{"compound": "interstitial metal atom, Sb, in a-SiN:H with hydrogen concentration of 20 at.%", "system": "electron chemical potential at midgap", "method": "PBEsol on r2SCAN geometries", "remark": "not checked against measurements; the glass is a bond-switching model; no lower charge was tried; the guest binds to a flaw of the glass in some cells", "most stable charge state [e]": -1}
{"compound": "fcc Rh(111) / 1 atomic plane of bcc W(110) / fcc Rh(111) junction", "system": "lowest layer named first, shared in-plane supercell holding 6:5:6 surface cells, peak strain 2.6%, angle between close-packed rows across the lower interface 19°, across the upper 19°, metal on the two sides in twinned orientations", "method": "r²SCAN", "remark": "an idealized interface; a layer is distorted or partly rebuilt", "interlayer spacing (between the W and the upper Rh) [Å]": 2.17, "shortest W-Rh distance (between the W and the upper Rh) [Å]": 2.62}
{"compound": "MgO", "space_group": "Fm-3m", "system": "Re on Mg's site", "method": "r2SCAN with HSE06 band edges", "remark": "spin-orbit coupling matters here, and is left out; less sure for a partly filled d or f shell; an unsure finite-size correction; the host's gap may be too narrow", "transition level above valence band (+3/+2) [eV]": 1.12, "transition level below conduction band (+3/+2) [eV]": 5.42}
{"compound": "Mo (110), bare", "system": "inhibitor layer of acetone (bound by acetone → C3H5O* + ½ H2), 1.54 nm² periodic slab model", "method": "optB88-vdW//r2SCAN+rVV10", "remark": "r2SCAN+rVV10 missed its lab check on layers' densities and losses", "reaction energy per added molecule (from 0 to 0.7 per nm²) [eV]": -1.90, "reaction energy per added molecule (from 0.7 to 1.3 per nm²) [eV]": -1.89, "reaction energy per added molecule (from 1.3 to 2 per nm²) [eV]": -1.89, "reaction energy per added molecule (from 2 to 2.6 per nm²) [eV]": -1.92, "reaction energy per added molecule (from 2.6 to 3.3 per nm²) [eV]": -1.58, "reaction energy per added molecule (from 3.3 to 3.9 per nm²) [eV]": -1.37}
{"compound": "Pt(MeCp)Me3 adsorbed on amorphous Si3N4 with 4.3 NH2 and 4.3 NH per nm²", "system": "intact molecule, surface coverage 0.86 nm^-2", "method": "ωB97M-V//r2SCAN+rVV10", "remark": "not checked against measurements; one small patch, and a learned potential made the glass; the surface is metastable, as it has a lower form", "adsorption energy (negative if bound) [eV]": -0.88}
{"compound": "2×1-reconstructed Ge(001), otherwise Cl-terminated", "system": "reaction H* + H* → H2(g) (recombinative desorption) at the two atoms of one dimer (Ge-H and Ge-H), 2.56 nm² simulation cell", "method": "HSE06-D3(BJ)//r2SCAN+rVV10 with a ωB97M-V cluster correction", "remark": "r2SCAN+rVV10 missed its lab check on barriers", "activation barrier [eV]": 2.56, "reverse barrier (from the adsorbed products) [eV]": 1.24}
{"compound": "clean Si(001)-2x1", "system": "reaction SiH3Cl(g) → SiH2Cl* + H* (dissociative adsorption) at the two atoms of one dimer (bare Si and bare Si), 2.36 nm² simulation cell", "method": "transition-state theory on rev-vdW-DF2//r2SCAN+rVV10", "remark": "r2SCAN+rVV10 missed its lab check on barriers", "log10 of the rate of crossing the barrier in s⁻¹ (from the gas at 1 Torr, per free site, 400 °C)": 3.1, "log10 of the rate of crossing the barrier in s⁻¹ (from the gas at 1 Torr, per free site, 600 °C)": 2.8, "log10 of the rate of crossing the barrier in s⁻¹ (from the gas at 1 Torr, per free site, 800 °C)": 2.7, "log10 of the rate of crossing the barrier in s⁻¹ (from the gas at 1 Torr, per free site, 1000 °C)": 2.6, "log10 of the rate constant of crossing the barrier in s⁻¹ (from the adsorbed state, 400 °C)": 11.1, "log10 of the rate constant of crossing the barrier in s⁻¹ (from the adsorbed state, 600 °C)": 11.3}
{"compound": "Ge-doped rutile TiO2 (1 Ge replacing Ti in 8 formula units)", "system": "P1 phase under (001) epitaxial strain of +2%, referred to ideal rutile axes a ≤ b", "method": "PBEsol", "remark": "the same calculation in r2SCAN+rVV10 missed its lab check; functionals disagree on whether it's polar; the cell is polar, so this may be a frozen ferroelectric's response; r2SCAN+rVV10 missed a lab check of how strain shifts anatase's soft mode; undoped rutile TiO2 comes out much too soft", "soft-mode frequency along a [cm-1]": 26, "soft-mode frequency along b [cm-1]": 26, "soft-mode frequency along c [cm-1]": 90, "soft-mode share of the ionic permittivity along a": 0.70, "soft-mode share of the ionic permittivity along b": 0.74, "soft-mode share of the ionic permittivity along c": 0.57}
{"compound": "La_Hf + V_O complex at the (010)-plane 180° domain wall in Pca2₁ orthorhombic HfO2", "system": "same tetragonal distortion in both domains, no polar-layer offset, q = +1, complex at nonpolar parent coordinates (0, 0, 0) and (0.25, -0.25, 0.25), 3-coordinate O site, 53 Å² of DW per complex, DW motion without O leaving its cation tetrahedron", "method": "HSE06 on r2SCAN+rVV10 geometries", "remark": "not checked against measurements", "barrier for the same area of wall without the defect [eV]": 0.254}
{"compound": "amorphous InGaZnO4 (cooled at 3 K/ps)", "system": "In atom (bonded to 5 O; 3.70 Å from the defect) at interstitial H (charge -1; as a hydroxyl; nearest metals Ga at 2.4 Å, In at 2.5 Å, Zn at 2.6 Å, In at 2.6 Å and Ga at 3.5 Å)", "method": "HSE06 on r2SCAN geometries", "remark": "such values missed their lab check, which had only other elements; a learned potential made the glass; metals trap two of the electrons, and in HSE06 such forms are almost never as stable as charge +1; includes a lasting rearrangement of the glass", "quadrupole coupling C_Q of ¹¹⁵In [MHz]": -229}
{"compound": "aqueous cleavage of the Si-C bond of Si(OH)3-CH2OH (a cluster model of a low-k film, as made or after a plasma) by F⁻", "system": "explicit solvation by 3 further H2O, 1 mol dm⁻³ etchant, by an associative mechanism", "method": "r2SCAN-D4/SMD//B3LYP-D4", "remark": "this method missed its lab check; the change with temperature is unreliable", "log10 of the Eyring rate per bond in s⁻¹ (80 °C, 1 mol/L of etchant)": -8.0}
{"compound": "polar o-HfO2 with 12.5% of the cations replaced by Al, placed by filling adjacent cation planes normal to its b axis in turn, and 3.12% of the O sites vacant for compensation", "system": "stress-free Hf28Al4O62 supercell, lowest-barrier unconstrained polarization reversal pathway found in 32 f.u.", "method": "r2SCAN+rVV10", "volume per cation site (at the transition state) [Å³]": 32.68, "calculated band gap (at the transition state) [eV]": 4.47}
{"compound": "OH-covered Cu2O(100) (5.6 bridging OH per nm²), a model for native Cu oxide", "system": "reaction [C2H3O2]* + Ru(tmm)(CO)3 → [C2H3O2]Ru(tmm)(CO)2* + CO (Ru(tmm)(CO)3 = tricarbonyl(trimethylenemethane)ruthenium) at a full inhibitor layer of acetic acid (bound by AcOH + OH* → C2H3O2* + H2O; 5.6 per nm²), less one molecule per cell,, 1.43 nm² periodic slab model", "method": "r2SCAN+rVV10", "remark": "not checked against measurements", "reaction energy (from the separated reactants to the adsorbed products) [eV]": 0.88, "reaction energy (from the separated reactants to the separated products) [eV]": 0.97}
{"compound": "adsorbed AlH2(N(CH3)2) on Al3Sc(111) with Al/Sc termination", "method": "detailed balance with unit sticking on optB88-vdW//rev-vdW-DF2", "remark": "the same calculation in rev-vdW-DF2 missed its lab check on binding energies", "log10 of the desorption rate constant in s⁻¹ (200 °C)": -3.3, "log10 of the desorption rate constant in s⁻¹ (300 °C)": 0.4, "log10 of the desorption rate constant in s⁻¹ (400 °C)": 2.9}
{"compound": "gas-phase dissociative electron attachment e⁻ + W(OMe)3 → W(OMe)2 + OCH3⁻", "method": "ωB97M-V//ωB97X-D3(BJ)", "remark": "not checked against measurements; a ground state's spin is unsure", "thermochemical threshold energy at 0 K [eV]": 2.01}
{"compound": "gas-phase dissociative ionization e⁻ + SiPhCl3 → SiPhCl2⁺ + Cl + 2 e⁻", "method": "B2GP-PLYP-D3(BJ)//ωB97X-D3(BJ)", "remark": "not checked against measurements", "thermochemical threshold energy at 0 K [eV]": 11.41}
{"compound": "amorphous In-Ga-Zn oxide (In:Ga:Zn = 1:1:2)", "system": "Zn atom (bonded to 4 O; 3.90 Å from the defect) at an O vacancy holding two H (charge +2; as one H on metal and a hydroxyl; the missing O was bonded to 1 In, 1 Ga and 2 Zn; nearest metals In at 2.0 Å, Zn at 2.2 Å, Zn at 2.4 Å, Ga at 2.6 Å and Zn at 3.5 Å)", "method": "r²SCAN", "remark": "not checked against measurements; a learned potential made the glass; includes a lasting rearrangement of the glass; without the cell's charged background, about 0.2 eV higher per unit of positive charge; with the core hole its sign may differ", "initial-state Zn 1s binding-energy shift (relative to its element's mean in the defect-free film) [eV]": -0.20, "initial-state Zn 1s binding-energy shift (relative to the same atom without the defect) [eV]": 0.13}
{"compound": "neutral Cr atom interacting with a neutral Bi atom in vacuum", "system": "CM-frame energies, classical scattering off the repulsive wall of the lowest electronic state found", "method": "scalar-relativistic CCSD(T)", "remark": "not checked against measurements; less sure, as one determinant describes the pair poorly", "momentum-transfer cross section (at 100 eV) [Å²]": 5.02, "momentum-transfer cross section (at 300 eV) [Å²]": 3.10, "momentum-transfer cross section (at 1000 eV) [Å²]": 1.67, "momentum-transfer cross section (at 3000 eV) [Å²]": 0.903}
{"compound": "step with initial state CO* and final state C* + O* on Pt (111)", "method": "harmonic transition-state theory on optB88-vdW//rev-vdW-DF2", "remark": "the same calculation in rev-vdW-DF2 missed its lab check on barriers", "log10 of the forward rate constant in s⁻¹ (200 °C)": -25.8, "log10 of the forward rate constant in s⁻¹ (300 °C)": -19.1, "log10 of the forward rate constant in s⁻¹ (400 °C)": -14.5, "log10 of the backward rate constant in s⁻¹ (300 °C, per site at unit coverages)": -2.5, "log10 of the reaction probability per collision from the gas (300 °C)": -19.8}
{"compound": "zincblende boron phosphide", "space_group": "No. 216", "system": "interstitial Mg (Mg_i), net charge +2 e", "method": "PBEsol", "remark": "from a small supercell, whose images affect the defect strongly", "on-site force constant of Mg (in any direction) [eV/Å²]": 20.9}
{"compound": "Al at the Ru(0001)/β-Si3N4(0001) coincidence interface", "system": "Γ = 1/1.58 atoms/nm², 25:3 interface supercell, twisted by 30°, Si3N4 lattice strained 2.6% and 2.6%", "method": "r²SCAN", "remark": "not checked against measurements; an idealized interface, with no sites tried inside the Si3N4", "segregation energy from a substitutional site in bulk Ru (negative if bound) (most stable site) [eV]": -0.93}
{"compound": "amorphous In-Ga-Zn-O (In:Ga:Zn = 1:1:4)", "system": "Zn atom (bonded to 4 O; 3.60 Å from the defect) at an O vacancy (charge +2; the missing O was bonded to 2 Ga and 1 Zn; nearest metals Zn at 2.6 Å, Ga at 3.0 Å, Zn at 3.1 Å, Ga at 3.1 Å and In at 3.1 Å)", "method": "HSE06 on r2SCAN geometries", "remark": "such values missed their lab check; a learned potential made the glass; includes a lasting rearrangement of the glass", "quadrupole coupling C_Q of ⁶⁷Zn [MHz]": 13.7}
{"compound": "GaS monolayer, free-standing, with one top-side S point vacancy and one Li atom", "method": "rev-vdW-DF2 on r2SCAN+rVV10 geometries", "remark": "not checked against measurements", "barrier to pass through the sheet from where it lands (from above) [eV]": 1.38, "barrier to pass through the sheet from where it lands (from below) [eV]": 1.58}
{"compound": "SiH3SiH2 adsorbed on Si-terminated CoSi2(111) precovered with 6.3 CH2CHCH2 per nm²", "system": "1.12 nm² cell", "method": "r2SCAN+rVV10//rev-vdW-DF2", "remark": "the same calculation in rev-vdW-DF2 missed its lab check on clean surfaces; the surface itself rearranges; the layer rearranges into a higher form than its reference, and a lower one may exist; the search may have missed a lower arrangement of the layer", "formation energy (against SiH4(g) and H2(g)) [eV]": 0.81}